* strontium molybdate (C2/c): r2SCAN+D3(BJ)-ATM minimum optical phonon frequency ω_min at the Γ point (imaginary modes negative) 71.42 1/cm, ε_∞ (isotropic average) 3.576, mean long-wavelength refractive index 1.891 [experimental value: SrMoO4 (scheelite, I41/a): refractive index = 1.94 (single crystal)]
* InAl6P6As (R3m): revPBE0 minimum optical phonon frequency ω_min at the Γ point (imaginary modes negative) 44.56 1/cm